tantalum ditelluride (TaTe2), freestanding sheet; revPBE (remark: doubtful); electronic DOS in a window of about ±0.2 eV centered on the Fermi energy 0.706 states/eV per atom